Simulation summary

1. gaseous WOBr3, name: tribromooxotungsten: ωB97M-V//ωB97X-D3(BJ) W 5d share of the orbital emptied by vertical ionization 60 %, Br 4p share of the orbital emptied by vertical ionization 34 %, root-mean-square radius of the orbital emptied by vertical ionization 1.8 Å
2. gaseous WF5, name: tungsten pentafluoride: ωB97M-V//ωB97X-D3(BJ) W 5d share of the orbital emptied by vertical ionization 65 %, F 2p share of the orbital emptied by vertical ionization 29 %, share of the orbital emptied by vertical ionization that lies outside the free atoms' occupied shells 6 %, root-mean-square radius of the orbital emptied by vertical ionization 1.3 Å
3. gaseous W(OMe)3, name: trimethoxotungsten: ωB97M-V//ωB97X-D3(BJ) W 5d share of the orbital emptied by vertical ionization 60 %, W 6s share of the orbital emptied by vertical ionization 37 %, root-mean-square radius of the orbital emptied by vertical ionization 1.6 Å
4. gaseous W(C6H6)2, name: bis(benzene)tungsten: ωB97M-V//ωB97X-D3(BJ) W 5d share of the orbital emptied by vertical ionization 81 %, W 6s share of the orbital emptied by vertical ionization 7 %, H 1s share of the orbital emptied by vertical ionization 5 %, root-mean-square radius of the orbital emptied by vertical ionization 1.6 Å